Simulation summary

formula; symmetry; theory; result
Al2AsN; Cm; TPSS; "median of the optical transition energies 4.816 eV; ΔE_mix vs. P63mc AlN and P63mc AlAs 204.4 meV per atom"
Zr3InN2; P63/mmc; r²SCAN; DOS within ~0.4 eV of EF 0.470 states/eV per atom